Computed values

With r2SCAN+SOC, we obtain for a neutral calcium antisite on the platinum site (next to 3 Ca, 2 Ga and 4 Sn) in monoclinic Ca2Pt2GaSn3 in Cm (32 atoms/cell) a density of states within about 0.4 eV of the Fermi level of 0.353 states/eV per atom.

Calculations on neutral interstitial gallium in tetragonal Ba3Ru4Ga4 in I-42m (33 atoms per supercell, pure elements as reference) with HSE06 (remark: doubtful: it includes the strain energy of another functional's geometry) yield a defect formation energy of 1.3 eV.

With HSE06+D3(BJ), we obtain for a neutral hydrogen-site vacancy in rhombohedral TaSe2H in R3m (28 atoms per supercell, pure elements as reference) (remark: doubtful: it includes the strain energy of another functional's geometry) a defect formation energy of 0.6 eV.

With PBEsol, we obtain for orthorhombic barium zirconate (BaZrO3) in Imma (remark: doubtful) a mean distance to the nearest neighbour of 2.230 Å and a mean distance from Ba to its 5 nearest neighbours of 2.837 Å.

Calculations on tetragonal Al2BP2As in I-4m2 with r²SCAN yield a hole mass (harmonic mean over directions) of 0.302 m_e.

Calculations on monoclinic VSiO3 in C2/c with PBEsol (remark: not the ground state) yield a largest spin moment on one atom of 2.356 μB.

With r2SCAN+rVV10, we obtain for the (100) face of monoclinic MnAu6Ag2 in C2/m (film thickness 8.6 Å) (remark: doubtful) a spin polarisation near the Fermi level of 0.50 %.

Calculations on orthorhombic Mo4NiCuAl10 in Pmmm with HSE06 yield a density of states within about 0.4 eV of the Fermi level of 0.259 states/eV per atom.

Calculations on orthorhombic Ni2CuAgSn2 in Amm2 with PBEsol yield a volume of 17 Å³/atom.

With r²SCAN, we obtain for the (110) face of tetragonal CaY2Ru in P4/mmm (film thickness 12.0 Å) a mean distance to the nearest neighbour of 3.031 Å, a distance between the film's outermost nuclei of 10.68 Å and a shortest distance between two atoms of 2.717 Å.

Calculations on orthorhombic Ca2SiTeSe3 in Amm2 with PBEsol yield an energy of formation of -1.1 eV/atom.

With optPBE-vdW, we obtain for the (010) face of monoclinic Ca2N2I in C2/c (film thickness 8.1 Å) an ionization energy of 3.3 eV.

With HSE06, we obtain for monoclinic ordered Zr0.5Ti0.5Se2 in P2/m (remark: doubtful: the average over energy may be far from the value at the Fermi level itself, and can even change the other way) a density of states within about 0.4 eV of the Fermi level of 0.055 states/eV per atom.

With LDA, we obtain for the (100) face of monoclinic Ca2Ni2Ge in C2/c (film thickness 8.9 Å) (remark: doubtful) a density of states within about 0.2 eV of the Fermi level of 0.624 states/eV per atom.

Calculations on the (101) surface of alpha-TeO2 in P41212 (12.2 Å film) with HISS (remark: doubtful: it includes the strain energy of another functional's geometry) yield a surface energy of 0.3 J/m2.

With PBEsol, we obtain for tetragonal AgCuAl in I4mm an energy of formation of -0.1 eV/atom.